Simulation summary

(010)-oriented MnNiP surface [Pnma], 6.9 Å thick film by DFT-LDA (remark: doubtful: it includes the strain energy of another functional's geometry) => specific surface energy 2.40 J/m^2
(11-20)-oriented TlBiSeTe surface [R3m], 6.5 Å thick film by GGA-PBEsol => specific surface energy 0.48 J/m^2
Ga2NP [P3m1], (11-20) surface, 5.3 Å film by PET-OMAD-S (machine-learned potential) => specific surface energy 0.69 J/m^2
(10-10)-oriented Mg5Pb surface [P-62m], 14.5 Å thick film by PET-MAD-S 1.6 (machine-learned potential) => specific surface energy 0.77 J/m^2
(11-20)-oriented ordered AlP0.75As0.25 surface [R3m], 9.8 Å thick film by PBE+D3(BJ) (remark: doubtful: it includes the strain energy of another functional's geometry) => specific surface energy 1.08 J/m^2
(11-20)-oriented TiBi2AlO6 surface [R-3], 8.3 Å thick film by GGA-PBE (remark: doubtful: it includes the strain energy of another functional's geometry) => specific surface energy 0.66 J/m^2
(100)-oriented NaZnAs surface [P4/nmm], 8.2 Å thick film by GGA-PBEsol => specific surface energy 0.53 J/m^2
(11-20)-oriented AlB2-type YB2 surface, 9.8 Å thick film by PET-OMat-S (machine-learned potential) => specific surface energy 1.88 J/m^2
InAlN2 [P3m1], (11-20) surface, 9.9 Å film by GGA-PBE (remark: doubtful: it includes the strain energy of another functional's geometry) => specific surface energy 1.37 J/m^2
(11-20)-oriented LiBiO3 surface [R-3c], 10.8 Å thick film by GGA-PBEsol => specific surface energy 1.15 J/m^2
NbW2CN2 [P-6m2], (11-20) surface, 8.7 Å film by DFT-LDA => specific surface energy 3.40 J/m^2
Sc5InN6 [Cmmm], (010) surface, 20.5 Å film by PET-MAD-S 1.6 (machine-learned potential) => specific surface energy 1.41 J/m^2
AgAl [R-3m], (11-20) surface, 7.3 Å film by GGA-PBEsol => specific surface energy 1.03 J/m^2
(001)-oriented FeTi2S4 surface [C2/m], 5.0 Å thick film by GGA-PBEsol (remark: doubtful: it includes the strain energy of another functional's geometry) => specific surface energy 1.68 J/m^2
(001)-oriented TiAl4 surface [C2/m], 10.2 Å thick film by DFT-LDA => specific surface energy 1.43 J/m^2
(110)-oriented rutile TiO2 surface, 12.9 Å thick film by GGA-PBEsol (remark: doubtful: it includes the strain energy of another functional's geometry) => specific surface energy 0.62 J/m^2; vs lab value: TiO2 (rutile, P42/mnm): mean surface energy 2.2 J/m² (surface enthalpy)